Compound; Case; Theory; Remark; Vertical photoluminescence energy for electron capture at charge +1 [eV]; E_abs for electron photoemission to the conduction band from q = 0 (vertical) [eV]
monoclinic HfO2; substitutional Ir on the Hf site (IrHf), total magnetic moment 0 μB for q = +1 and 1 μB for q = 0; DD-r2SCAN; "the spin is unsure; a lower electronic state was found; such values missed their lab check"; 3.15; 6.12